First-principles data

polar Pca2₁ Hf0.5Zr0.5O2 with anion-site N at 3.12% and charge-compensating O vacancies at 1.56% of the O sites, film orientation (111), biaxial strain 0%, alloy model: one Hf16Zr16O61N2 SQS, domain state: single, tensor axes: 1 = long axis, 3 = P direction from the fluorite reference; r2SCAN+rVV10 (remark: not checked against measurements); elastic constant C44: 87 GPa; elastic constant C55: 88 GPa; elastic constant C66: 122 GPa
molybdenum (Im-3m), substitutional Al-Cl pair (both on Mo sites), 4.15 Å pair in a 108-site cell, parent sites 4.46 Å apart, 2 host atoms common to both first shells; r2SCAN; change in the relaxation volume on pairing: -0.1 Å³; largest displacement of a host atom: 0.10 Å; Bader charge of Al: 1.05 e; shortest Al-Mo distance: 2.76 Å; displacement of Al off the lattice site: 0.01 Å; Bader charge of Cl: -0.79 e
gallium(III) nitride, Sn_Ga-Mn_Ga complex, charge +1, spin 2, about C1 symmetry, nucleus: N with 2 Ga at 1.94 to 1.95 Å, 1 Sn at 2.02 Å and 1 Mn at 2.06 Å, 2.06 Å from the atom with the most spin; r2SCAN on HSE06 geometries (remark: in a test radical the isotropic part was over 25% off the all-electron value); isotropic ¹⁴N hyperfine coupling a: 6.61 MHz; axial ¹⁴N hyperfine coupling b (A∥ = a + 2b): 0.85 MHz
the reaction Ti(CH3)Cl3* + SiI3* → Ti(CH3)Cl2* + SiClI3* on Si-terminated C49-TiSi2(021) (axes a < c < b); r2SCAN+rVV10//rev-vdW-DF2 (remark: the same calculation in rev-vdW-DF2 missed its lab check; an adsorbed state has a lower form, perhaps behind a barrier; the surface itself rearranges; an adsorbate has partly split; DFT didn't follow the whole path); activation barrier from the separately adsorbed reactants: 0.63 eV
Ia-3 phase of In2O3 with hafnium incorporated at 1.56% of its indium sites (4.8×10²⁰ dopants per cm³), periodically repeated neutral dopants, site with 6 O neighbors and point symmetry 2, r2SCAN lattice constants of the pristine host, no SOC; LAK on r2SCAN geometries (remark: not checked against measurements; another form is close in energy, and other methods may prefer it); number of free electrons per dopant: 1
polar orthorhombic Hf0.5Zr0.5O2 with Ti substituting for 12.5% of the cations, film orientation (001), biaxial strain 0%, one Hf14Zr14Ti4O64 SQS, switching path: uniform, via tetragonal; r2SCAN+rVV10 (remark: the tetragonal structure is distorted); mean travel of the anions relative to the cations: 0.558 Å; effective charge of an anion over its travel: -1.96 e
ordered Sc0.125Al0.875N (Cm), Si_i center, atomically ordered alloy, each species in equilibrium with its pure elemental phase; HSE06 (remark: a lower state may be missing; not converged with the cell's size; not checked against measurements); formation energy with Fermi level at valence band top (charge -1): 11.25 eV; formation energy with Fermi level at valence band top (charge -2): 15.45 eV
clean aluminum (111) surface, ordered monolayer of the phosphonic acid C11H26NO3P (R-PO(OH)2 → RPO3H* + ½ H2, R = 11-aminoundecyl), coverage 3.63 molecules nm⁻², 1 per surface cell; r2SCAN+rVV10 on rev-vdW-DF2 geometries (remark: not checked against measurements; a thicker slab binds a little more weakly); reaction energy per molecule (from the uncoated surface and the gas, negative if favourable): -3.44 eV
NiAl (Pm-3m), Mn on Al's site at the antiphase boundary on (112), with a shift of 1/2[11-1]; PBEsol on r2SCAN geometries (remark: not checked against measurements); segregation energy (on the site nearest the fault plane, negative if bound): -0.244 eV
rutile germanium oxide, Nb_Ge center, spin-polarized, total moment 0 μB at charge state +1 and 1 μB at charge state 0; DD-r2SCAN (remark: such values missed their lab check); vertical emission energy if radiative (electron capture at charge +1): 0.76 eV; vertical photoionization energy (electron release from charge 0): 2.49 eV; vertical emission energy if radiative (hole capture at charge 0): 2.51 eV; vertical photoionization energy (hole release from charge +1): 4.24 eV
elementary step SiBrCl3* → SiCl3* + Br* on the Si-terminated ZrSi2(021) surface, axes c < a < b; r2SCAN+rVV10//rev-vdW-DF2 (remark: not checked against measurements); reaction energy (each species adsorbed separately): -1.93 eV
solid GaF3 (R-3c), etch reaction GaF3(s) + 2 Htfac(g) → GaF(tfac)2(g) + 2 HF(g) (tfac = trifluoroacetylacetonate); HSE06-D3(BJ)//r2SCAN+rVV10 (remark: only r2SCAN+rVV10 has a lab check's verdict); overall reaction energy per atom removed: 1.52 eV
amorphous oxide with a metal composition of In:Ga:Zn = 2:1:3, O atom (bonded to 1 In, 1 Ga and 2 Zn; 3.23 Å from the defect) at interstitial H (charge -1; as a hydroxyl; nearest metals Zn at 2.4 Å, Ga at 2.5 Å, Ga at 2.5 Å, Ga at 2.6 Å and Zn at 3.3 Å); r2SCAN (remark: such values missed their lab check; a learned potential made the glass; metals trap two of the electrons, and in HSE06 such forms are almost never as stable as charge +1; includes a lasting rearrangement of the glass); quadrupole coupling C_Q of ¹⁷O: -3.80 MHz; field-gradient asymmetry η: 0.81
an O vacancy near the interface of HfSiO4 on Si(001), 4.0 Å into the amorphous HfSiO4 from interface 1, the upper (001) face of Si against HfSiO4, at a site bonded to 2 Hf + 1 Si; HSE06 (remark: one site in one model; includes a wider rearrangement of the stack; a nearby site is lower; a lower state of another sort isn't counted; the defect moves or rebonds away from this site; not converged with the cell's size; a lower structure may be missing; this method missed its lab check; includes rebonding); vertical level above valence band of Si (charge +1 to +2): 0.03 eV; relaxation energy after the vertical transition (charge +1 to +2): 0.57 eV; mass-weighted displacement ΔQ between the charge states (+2/+1): 27.0 amu^½ Å
β-Si3N4(10-10) slab terminated by 4.5 NH2 and 4.5 NH per square nanometer of surface, surface Si atom (bonded to 3 N, and to S of the adsorbate; 1.7 Å below the adsorbate-free surface's top heavy atom) beside the adsorbed product of the step NH2* + H2S → SH* + NH3, coverage 0.76 × 10¹⁴ cm⁻²; HSE06 ΔSCF on r2SCAN+rVV10 geometries (remark: its lab check passed, but had no case like this; the product may have lower forms); core-level Si 2p3/2 binding energy (from the vacuum level of the adsorbate-free surface, calibrated to one measured line): 105.84 eV; core-level Si 2p3/2 binding-energy shift (relative to the substrate's own line): 0.24 eV
iridium(111) carrying a quarter monolayer of oxygen in fcc hollows, (2×2), band of the bend of CH bonded to two C and Pt (mixed with the C-C stretch of CH bonded to two C and Pt; the highest in wavenumber of 6 such; one mode per cell) at the reacting site after the step Pt(MeCp)Me3 → C9H15Pt* + H* (Pt(MeCp)Me3 dissociates at a C-H bond of the ring's methyl), slab model with a cell area of 1.0 nm²; PBEsol (remark: such values missed their lab check in r2SCAN+rVV10; the product may have lower forms); harmonic wavenumber: 1337 cm-1